Simulation summary

At the r2SCAN meta-GGA level, Rb2NaLiZn2O4 (space group Cm) shows a volume of 15.1 Å³ per atom. At the HSE06 hybrid DFT level, orthorhombic HfNbN2 (space group Pmmn) shows a volume of 11.1 Å³ per atom.